Task: estimate the r²SCAN result for an O atom (bonded to 2 In and 1 Zn; 3.58 Å from the defect) at an O vacancy holding one H (charge +1; as H on metal; the missing O was bonded to 1 Ga and 2 Zn; nearest metals Zn at 1.7 Å, Zn at 1.8 Å, Ga at 2.6 Å, Zn at 3.1 Å and Ga at 3.2 Å) in amorphous In-Ga-Zn oxide (In:Ga:Zn = 1:1:2) (remark: not checked against measurements; a learned potential made the glass; without the cell's charged background, about 0.2 eV higher per unit of positive charge; with the core hole its sign may differ).
Answer: O 1s binding energy shift in the initial-state approximation, relative to the O mean in the pristine film -0.49 eV and initial-state contribution to the O 1s binding energy shift, referenced to the same atom with no defect present -0.02 eV

Q: What does ωB97M(2)//PBE0-D3(BJ) give for the gas-phase reaction Al(iPr-amd)(CH3)2 → Al(iPr-amd) + C2H6 (iPr-amd: N,N'-diisopropylacetamidinate) (remark: not checked against measurements)?
A: The molar reaction enthalpy at 298 K is 185.1 kJ/mol.

Task: estimate the r²SCAN result for cubic zinc-blende AlN with 12.5% of the cations substituted by B and 12.5% by Y (cell and ions relaxed to zero stress, single Al36B6Y6N48 SQS cell) (remark: not checked against measurements).
Answer: total energy relative to the wurtzite structure 51.2 meV per formula unit

Q: What does RPBE//rev-vdW-DF2 give for the reaction SiFN(CH3)2* → N(CH3)2* + SiF* on Si-terminated NiSi2(111) (remark: not checked against measurements)?
A: The energy change of the surface reaction, each species adsorbed on its own is 0.18 eV.

Task: estimate the r2SCAN with semicore states result for a Zn atom (bonded to 5 O at 1.97 to 2.19 Å) in a-InGaZnO (In:Ga:Zn = 2:2:1) (pristine, quenched model 6) (remark: such values missed their lab check; a learned potential made the glass).
Answer: C_Q(⁶⁷Zn) -10.3 MHz

Q: What does harmonic transition-state theory on rev-vdW-DF2 give for surface decomposition of CH2NH2* to CHNH2* + H* on the Al termination of Al3Ta(110) (remark: this method missed its lab check on barriers)?
A: The lg(k_fwd/s⁻¹) at 200 °C is -1.6, the lg(k_fwd/s⁻¹) at 300 °C is 0.9, the lg(k_fwd/s⁻¹) at 400 °C is 2.7 and the log10 of the site-normalized backward rate constant in s⁻¹ at unit coverages, 300 °C is 9.1.

Q: What does ωB97M-V//PBE0-D3(BJ) give for the gas-phase reaction AlMe2(O2CH) → AlHMe2 + CO2 (remark: not checked against measurements)?
A: The enthalpy change of the reaction at 298 K is 188.8 kJ/mol, the Gibbs free energy of reaction at 298 K and 1 bar is 141 kJ/mol, the Gibbs free energy of reaction at 500 K and 1 bar is 109 kJ/mol and the Gibbs free energy of reaction at 700 K and 1 bar is 77 kJ/mol.

Q: What does DD-r2SCAN give for the V_{O}–V_{O} complex in monoclinic Ga2O3 (3-fold Ga-coordinated O site (mean distance 1.91 Å) and 3-fold Ga-coordinated O site (mean distance 1.87 Å), total magnetic moment 0 μB for q = +2 and 1 μB for q = +1) (remark: one charge is never the lowest (negative U); such values missed their lab check)?
A: The E_abs for electron photoemission to the conduction band from q = +1 (vertical) is 2.70 eV.

Q: What does PBEsol on r2SCAN+rVV10 geometries give for anatase TiO2 with 1 Ge for Ti in 16 formula units (stress-free, space group P-4m2, the ideal anatase cell's axes a ≤ b) (remark: this method missed its lab check)?
A: The electronic contribution to the permittivity along a is 6.66, the ion-clamped dielectric constant along b is 6.66 and the clamped-ion dielectric constant in the c direction is 6.17.

Task: estimate the PBEsol on HSE06 geometries result for the point defect V_{Ge} in diamond-cubic Ge in Fd-3m, no. 227 (at the measured lattice, charge -1, spin 1/2, about Cs symmetry, nucleus: Ge with 4 Ge at 2.45 to 2.47 Å, 4.21 Å from the atom with the most spin) (remark: probably depends on the cell's size; sensitive to the k-mesh).
Answer: spin density integrated over the atom's Voronoi cell 0.026 electrons

Q: What does scalar-relativistic r2SCAN give for an isolated Mn⁰–Ba⁰ atom pair (lowest-energy spin-unrestricted solution found)?
A: The net unpaired electron count at an internuclear distance of 0.3 Å is 1, the net unpaired electron count at an internuclear distance of 0.35 Å is 3, the net unpaired electron count at an internuclear distance of 0.45 Å is 1, the net unpaired electron count at an internuclear distance of 0.5 Å is 1, the net unpaired electron count at an internuclear distance of 0.6 Å is 1 and the net unpaired electron count at an internuclear distance of 0.7 Å is 1.

Task: estimate the rev-vdW-DF2//r2SCAN+rVV10 result for the reaction Ru(cymene)(chd·H)* + H2 → Ru(chd·H)(H2)* + cymene (with further changes of bonds) on methylated amorphous SiO2 (a model of SiOCH), with 2.8 Si-CH3 and 1.4 OH per nm², carrying the product of O-H* + Ru(cymene)(chd) → O-Ru(cymene)(chd·H)* (1.45 nm² cell) (remark: not checked against measurements; a lower path may exist; one patch of a glass that a learned potential made; the slab may have a lower form).
Answer: barrier height measured from the adsorbed state 1.30 eV and ETS − E(separated reactants) 1.22 eV